Calculated properties

Calculations on an In atom (with a share of the trapped electrons; neighbours O at 2.08, 2.08, 2.32 and 2.36 Å; nearest metal In at 2.91 Å; 3.43 Å from the defect) at interstitial H (charge -1; as a hydroxyl; nearest metals Zn at 2.5 Å, Zn at 2.6 Å, Zn at 2.7 Å, Zn at 2.8 Å and Zn at 2.9 Å) in amorphous In-Zn-O with In:Zn = 1:2 with DFT (r2SCAN) (remark: a learned potential made the glass; it may ionize in a larger cell; metals trap two of the electrons, and in HSE06 such forms are almost never as stable as charge +1; includes a lasting rearrangement of the glass) yield a change in atomic-sphere s occupancy Δn_s (same atom, with the defect minus without) of 0.14.
Calculations on a Zn atom (with a share of the trapped electrons; neighbours O at 2.03, 2.16 and 2.42 Å; nearest metal Zn at 2.44 Å; 2.08 Å from the defect) at an O vacancy holding one H (charge -1; as H on metal; the missing O was bonded to 1 Ga and 3 Zn; nearest metals Ga at 1.8 Å, Zn at 2.1 Å, Zn at 2.2 Å, Zn at 2.8 Å and Zn at 3.2 Å) in amorphous Ga-Zn-O with Ga:Zn = 1:2 with DFT (r2SCAN) (remark: a learned potential made the glass; metals trap two of the electrons, and in HSE06 such forms are almost never as stable as charge +1) yield a change in atomic-sphere s occupancy Δn_s (same atom, with the defect minus without) of 0.13.